At the r2SCAN, from the optical spectrum level, tetragonal Pd₂KSb₂ in I4/mmm shows a plasma energy of the free electrons of 4.22 eV.

At the PBEsol, from the optical spectrum level, cubic PtMg₂Li in Fm3̄m (wavelength: 800, thickness: 10) shows a plasma energy of the free electrons of 6.75 eV.

At the PBEsol, from the optical spectrum level, hexagonal AcBaTe₂ in P6₃/mmc (wavelength: 633, thickness: 200) shows a plasma energy of the free electrons of 3.17 eV.

According to r2SCAN, from the optical spectrum, CaAuCd in Pnma has a plasma energy of the free electrons of 4.52 eV.

At the r2SCAN+rVV10, from the optical spectrum level, tetragonal AlGa₂Ni₄Na₁₁ in P4̄m2 (wavelength: 555, thickness: 10) shows a plasma energy of the free electrons of 4.01 eV.

At the r2SCAN+rVV10, from the optical spectrum level, trigonal YGeI in P3̄m1 shows a plasma energy of the free electrons of 3.40 eV.

At the r2SCAN+rVV10, from the optical spectrum level, rhombohedral In₃Sb₂Te₃ in R3̄m shows a plasma energy of the free electrons of 5.35 eV.

According to r2SCAN, from the optical spectrum, Li2Hg3PbBi4 in P4/mmm has a plasma energy of the free electrons of 7.31 eV.

According to r2SCAN, from the optical spectrum, Rb4Au7Tl2 in R-3m has a plasma energy of the free electrons of 2.30 eV.

According to r2SCAN, from the optical spectrum, hexagonal Cu₅NiLu₆Si₆ in P6̄2m has a plasma energy of the free electrons of 2.86 eV.

At the r2SCAN, from the optical spectrum level, tetragonal SnZn₄CsAs₂ in P4/mmm (wavelength: 633, thickness: 10) shows a plasma energy of the free electrons of 3.28 eV.

According to r2SCAN+rVV10, from the optical spectrum, GeSb in P-3m1 has a plasma energy of the free electrons of 8.14 eV.

According to r2SCAN, from the optical spectrum, orthorhombic GaAu in Pnma has a plasma energy of the free electrons of 6.31 eV.

According to r2SCAN, from the optical spectrum, Lu3Pd2PtPb3 in P-62m has a plasma energy of the free electrons of 3.25 eV.

At the r2SCAN+rVV10, from the optical spectrum level, orthorhombic PdCsH₄ in Cmcm (wavelength: 633, thickness: 10) shows a plasma energy of the free electrons of 2.58 eV.

At the r2SCAN, from the optical spectrum level, RbPt2 in Fd-3m shows a plasma energy of the free electrons of 4.80 eV.